Calculated properties

## YGe2SbTe5 (P3m1)
rev-vdW-DF2 results
lattice constant a: 4.276 Å
lattice constant c: 17.21 Å
density: 6.057 g/cm³
mean distance to the nearest neighbour: 2.980 Å
shortest distance from Te to its first shell of neighbours: 2.926 Å
longest distance from Te to its first shell of neighbours: 3.267 Å

## Ga2S2Te (No. 109)
PBEsol results
lattice constant a: 7.078 Å
lattice constant c: 10.16 Å
density: 4.323 g/cm³
mean distance to the nearest neighbour: 2.361 Å
shortest distance from S to its first shell of neighbours: 2.311 Å
longest distance from S to its first shell of neighbours: 2.357 Å

## CdCaCl4, two-dimensional (2D) nanosheet, +3% in-plane uniaxial strain perpendicular to the shortest lattice vector
PBE results
lattice constant a: 3.978 Å
lattice constant b: 7.113 Å
mean distance to the nearest neighbour: 2.701 Å
height between the outermost atoms: 2.842 Å
shortest distance from Cl to its first shell of neighbours: 2.681 Å
longest distance from Cl to its first shell of neighbours: 2.813 Å

## SnSi11 (No. 8), +1.5% biaxial strain parallel to (001)
PBEsol results
lattice constant a: 20.61 Å
lattice constant b: 3.964 Å
lattice constant c: 6.724 Å
density: 2.755 g/cm³
mean distance to the nearest neighbour: 2.377 Å
shortest distance from Sn to its first shell of neighbours: 2.511 Å

## ordered In0.5Ga0.5Sb (No. 156), -1% biaxial strain parallel to (0001)
PBEsol results
lattice constant a: 4.398 Å
lattice constant c: 7.375 Å
density: 5.753 g/cm³
mean distance to the nearest neighbour: 2.683 Å
shortest distance from In to its first shell of neighbours: 2.754 Å
longest distance from In to its first shell of neighbours: 2.809 Å

## Co9ErSi2 (No. 141)
PBE results
lattice constant a: 9.625 Å
lattice constant c: 6.257 Å

## Au2In2O3S3 (No. 5)
PBEsol results
lattice constant a: 13.14 Å
lattice constant b: 4.041 Å
lattice constant c: 8.350 Å
density: 7.272 g/cm³
mean distance to the nearest neighbour: 2.085 Å
β of the conventional cell: 127.7 °

## TiNbSr2O6 (No. 123), -1% biaxial strain parallel to (001)
PBEsol results
lattice constant a: 5.535 Å
lattice constant c: 3.991 Å
density: 5.595 g/cm³
mean distance to the nearest neighbour: 2.121 Å
shortest distance from Nb to its first shell of neighbours: 1.970 Å
longest distance from Nb to its first shell of neighbours: 1.996 Å